Simulation summary

[harmonic transition-state theory on optB88-vdW//rev-vdW-DF2] SiClN(CH3)2* → SiN(CH3)2* + Cl* on the Si-terminated (10-11) surface of hexagonal MoSi2 (remark: the same calculation in rev-vdW-DF2 missed its lab check on barriers): log10(kf/s⁻¹) at 200 °C = 7.8, log10(kf/s⁻¹) at 300 °C = 8.8, log10(kf/s⁻¹) at 400 °C = 9.5, log10 of the reverse rate constant in s⁻¹ at 300 °C, per site at unit coverages = 5.3
[r²SCAN+rVV10] clean Cu(111), surface Cu atom (bonded to 9 Cu, and to N of the adsorbate; 0.2 Å above the adsorbate-free surface's top heavy atom; one of 2 alike) beside intact adsorbed SiMe2(NMe2)2, at a coverage of 1.14/nm²: d_min(Cu–Cu) = 2.54 angstrom, maximum bond distance r_max(Cu–Cu) = 2.64 angstrom, Cu–N(ads) bond length = 2.32 angstrom
[r²SCAN with semicore states] a-InGaZnO (In:Ga:Zn = 2:1:1), O atom (bonded to 2 In and 1 Zn at 1.90 to 2.06 Å), sample 1, generated by quenching, no defect introduced (remark: such values missed their lab check; a learned potential made the glass): nuclear quadrupole coupling constant C_Q of ¹⁷O = 4.76 MHz
[ωB97M-V//ωB97X-D3(BJ)] reaction CF3Br(g) + e⁻ → CF3(g) + Br⁻(g) (remark: not checked against measurements): thermochemical onset at 0 K = -0.25 eV